Simulation summary

| formula | system | method | min. Si-Cu interatomic distance, d_min [Å] | net atomic charge of the Si solute from Bader analysis [e] | solute-induced expansion normal to the boundary (relative to the clean boundary) [Å] |
|---|---|---|---|---|---|
| Si at the Σ17 (410)[001] symmetric tilt grain boundary in fcc Cu | substituted for Cu, areal solute concentration 3.79 atoms/nm² | DFT-r2SCAN | 2.27 | 0.20 | 0.02 |